Simulation summary

We ran PBEsol+SOC on La2CeSn3Bi6 intermetallic in C2/m, monoclinic (remark: doubtful: it includes the strain energy of another functional's geometry) and found that its energy of mixing from LaSnBi2 and CeSnBi2 in the P4/mmm structure is -1.853 meV/atom.
When GeN3Ti4 in P63/mmc, hexagonal is calculated with BEEF-vdW, the density of states within about 0.4 eV of the Fermi level is 0.481 states/eV per atom.
We ran r²SCAN on Zn substituting for Ag (site 1 of 2) in MnAu12Ag3 in P4/mmm (1 in 6) and found that its density of states within about 0.4 eV of the Fermi level is 0.290 states/eV per atom, its spin polarisation near the Fermi level is -6.97 %, its net spin moment of the cell is 9.254 μB and its largest spin moment on one atom is 4.466 μB.
When a tin dopant on an aluminum site in Ni5Al intermetallic in P-62m, hexagonal (1 in 6) is calculated with r²SCAN, the lattice constant a is 4.340 Å, the lattice constant c is 4.058 Å, the mean distance from the doped site to its 12 nearest neighbours is 2.566 Å and the change in volume per atom is 1.724 %.
We ran r²SCAN on the (11-20) face of manganese aluminum tin carbide Mn4AlSnC2 in P-6m2, hexagonal (4.4 Å film) (remark: not the ground state) and found that its density of states within about 0.2 eV of the Fermi level is 0.408 states/eV per atom, its spin polarisation near the Fermi level is -17.42 % and its largest spin moment on one atom is 3.182 μB.
We ran r2SCAN+rVV10 on I6MnSbTl in P312, trigonal and found that its hole mass (harmonic mean over directions) is 0.909 m_e and its largest spin moment on one atom is 4.639 μB.
When the (100) face of NbRhPtCu intermetallic in I-4m2, tetragonal (3.9 Å film) is calculated with r²SCAN, the density of states within about 0.2 eV of the Fermi level is 0.456 states/eV per atom.
When the (100) surface of Nb3Ge2 in P4/mbm (13.6 Å film) is calculated with HSE03, the work function is 4.23 eV.
When the lanthanum iron cobalt boride LaFeCoB2 in I-4m2, tetragonal is calculated with LDA, the volume is 12.8 Å³/atom.
We ran r²SCAN on the (010) surface of CdHgS2 in Pmc21 (14.3 Å film) and found that its calculated band gap is 1.09 eV.
We ran r2SCAN+D3(BJ)-ATM+SOC on a germanium dopant on a gallium site in Sc2Pt2Ga intermetallic in Immm, orthorhombic (1 in 6) (remark: doubtful: it includes the strain energy of another functional's geometry) and found that its substitution energy is 0.28 eV.
When an aluminum dopant on an indium site in ytterbium indium germanide Yb2InGe2 in P4/mbm, tetragonal (1 in 6) is calculated with GGA-PBEsol (remark: doubtful: two programs disagree under PBEsol), the density of states within about 0.4 eV of the Fermi level is 4.590 states/eV per atom.
We ran HSE on the hafnium niobium vanadium germanide Hf4NbVGe4 in P4/m, tetragonal and found that its volume is 17.6 Å³/atom.
When the (100) surface of WPd3 in I4/mmm (3.8 Å film) is calculated with HSE, the calculated band gap is 0.00 eV.
We ran r²SCAN on a titanium dopant on a vanadium site (next to 3 Ge and 7 Si) in Ge3Mo2Si5V2 in Amm2, orthorhombic (1 in 6) and found that its substitution energy is -0.10 eV.
When Mg3ScNi4 intermetallic in P4/mmm, tetragonal is calculated with MACE-MPA-0 (machine-learned potential), the lowest optical phonon at the zone centre (negative if imaginary) is 84.07 cm⁻¹.
When MoPt8 intermetallic in I4/mmm, tetragonal is calculated with PET-OMat-S (machine-learned potential), the lowest optical phonon at the zone centre (negative if imaginary) is 85.96 cm⁻¹.
When the lanthanum tin selenide LaSnSe in I4/mmm, tetragonal is calculated with r²SCAN, the volume is 28.7 Å³/atom.
We ran WC on HfTiV10 in C2/m (remark: doubtful: it includes the strain energy of another functional's geometry) and found that its energy of mixing from TiV5 and HfV5 in the Cmmm structure is 3.868 meV/atom.
When the (001) face of calcium magnesium germanide CaMgGe in P4/nmm, tetragonal (14.6 Å film) is calculated with r2SCAN+rVV10 (remark: doubtful: it includes the strain energy of another functional's geometry), the surface energy is 0.67 J/m2.
When Co substituting for Au in AuCr4GaS8 in F-43m (1 in 4) is calculated with GGA-PBEsol (remark: not the ground state; doubtful), the spin polarisation near the Fermi level is 12.80 %.
We ran GGA-PBEsol on a rhenium dopant on a manganese site in scandium manganese germanide ScMnGe in P4/nmm, tetragonal (1 in 8) and found that its lattice constant a is 3.777 Å, its lattice constant c is 6.791 Å, its mean distance from the doped site to its 12 nearest neighbours is 2.726 Å and its change in volume per atom is 0.603 %.
We ran DD-r2SCANH on a rhodium dopant on a zirconium site in La2O7Zr2 pyrochlore (1 in 8) (remark: doubtful) and found that its calculated widest gap near the Fermi level is 2.850 eV.
When MgNiSi in P4/nmm is calculated with WC, the volume is 15.0 Å³/atom.
We ran HSE on the (100) face of BaGa intermetallic in I4/mmm, tetragonal (7.3 Å film) (remark: doubtful: it includes the strain energy of another functional's geometry) and found that its surface energy is 0.61 J/m2.
When Ti3FeIr2 intermetallic in P4/mmm, tetragonal is calculated with PET-OMat-S (machine-learned potential), the volume is 14.4 Å³/atom.
We ran r²SCAN on the (010) face of hafnium zirconium niobium nitride HfZr3NbN5 in Imm2, orthorhombic (6.8 Å film) and found that its surface energy is 1.55 J/m2.
When As2BaMnO8(110) surface in C2/m, monoclinic (8.9 Å film) is calculated with r2SCAN+rVV10 (remark: not the ground state), the surface energy is 1.13 J/m2.
We ran HISS on a neutral Au-on-Se antisite in AuTeSe in P2/c (24-atom cell) and found that its density of states within about 0.4 eV of the Fermi level is 0.179 states/eV per atom.
We ran r2SCAN-L on ZrPt2Si2 in P4/nmm and found that its density of states within about 0.2 eV of the Fermi level is 0.428 states/eV per atom.
When the (10-10) face of lithium iridium silicide Li2IrSi3 in P63/mmc, hexagonal (8.6 Å film) is calculated with r2SCAN+SOC, the density of states within about 0.2 eV of the Fermi level is 0.275 states/eV per atom.
When HfTiBr6 in P-31m is calculated with PBEsol+SOC (remark: doubtful), the largest spin moment on one atom is 0.415 μB.